Computed values

AlH3(N(CH3)3) adsorbed on Rh(111) precovered with 1.3 hfac per nm², 1.57 nm² cell, hfac: hexafluoroacetylacetonate
functional: rev-vdW-DF2
remark: it may split as it lands
shortest bond from adsorbate Al to surface Rh: 2.39 Å
shortest bond from adsorbate H to surface Rh: 1.63 Å
Al-N bond length within the adsorbate: 1.97 Å
longest C-N bond length within the adsorbate: 1.50 Å
longest Al-H bond length within the adsorbate: 1.91 Å